DFT results

Formula & System & Theory & Remark & Result \\
\hline
polar o-phase (Pca21) HfO$_{2}$ (111) film with 4 layers of metal ions and vacuum on both sides & polar axis [001], coverage of 4 H$_{2}$O per 45 Å² on each face, with 1 H⁺ per 45 Å² shifted from the positive face to the negative face & r2SCAN on r2SCAN+rVV10 geometries & not checked against measurements & surface energy (mean of both faces, relative to the crystal and free H2O at 0 K) -0.33 J/m²; energy relative to the bulk monoclinic (P21/c) phase and free H2O at 0 K -53.7 meV per cation; energy of the crystal that it was cut from relative to the bulk monoclinic (P21/c) phase 61.7 meV per cation; energy change from the bare film (per cell, taking up H2O, negative if favorable) -10.062 eV \\
freestanding ($\bar{1}$11)-oriented monoclinic ZrO$_{2}$ (P21/c) thin film with a thickness of 6 cation layers & 2×1 surface cell, no adsorbates & r2SCAN on r2SCAN+rVV10 geometries & not checked against measurements & surface energy (mean of both faces) 1.14 J/m²; energy relative to the bulk monoclinic (P21/c) phase 263.0 meV per cation; magnitude of the difference between its faces' vacuum levels 0.00 eV \\
free-standing rutile (P42/mnm) TiO$_{2}$(001) slab with 12 cation layers & clean slab & r2SCAN+rVV10 & not checked against measurements & surface energy (mean of both faces) 1.69 J/m²; magnitude of the difference between its faces' vacuum levels 0.01 eV \\
freestanding (111)-oriented monoclinic Hf$_{0.5}$Zr$_{0.5}$O$_{2}$ (P21/c) thin film with a thickness of 5 cation layers & alternating Hf/Zr layers, 2 substitution(s) of 2 F for one O per 49 Å² cell on each side & one-shot HSE06 on r2SCAN+rVV10 orbitals and geometries & not checked against measurements & surface energy (mean of both faces, relative to the crystal and free HF and H2O at 0 K) 0.00 J/m²; energy relative to the bulk monoclinic (P21/c) phase and free HF and H2O at 0 K -1.2 meV per cation; energy change from the bare film (per O replaced by 2 F, taking up HF and giving off H2O, negative if favorable) -1.984 eV; change in ionisation energy from the bare film (from the bulk band edge, mean of both faces) 1.21 eV \\
cubic AlN (110) slab model (rock salt, Fm-3m, 6 cation layers, no substrate) & clean slab & r2SCAN+rVV10 & not checked against measurements & surface energy (mean of both faces) 3.79 J/m²; energy relative to the bulk wurtzite (P63mc) phase 1193.5 meV per cation; energy of the crystal that it was cut from relative to the bulk wurtzite (P63mc) phase 289.1 meV per cation; magnitude of the difference between its faces' vacuum levels 0.01 eV \\
free-standing α-Al$_{2}$O$_{3}$(01$\bar{1}$2) slab (corundum, R$\bar{3}$c) with 8 cation layers & Miller indices referred to a 4.8 × 4.8 × 13.0 Å cell, under +2% biaxial strain, clean surfaces & PBEsol on r2SCAN+rVV10 geometries & not checked against measurements & surface energy (mean of both faces, relative to the equally strained crystal) 1.79 J/m²; energy relative to the bulk α (corundum, R-3c) phase without strain 365.2 meV per cation; energy of the equally strained crystal that it was cut from relative to the bulk α (corundum, R-3c) phase without strain 11.6 meV per cation; magnitude of the difference between its faces' vacuum levels 0.00 eV \\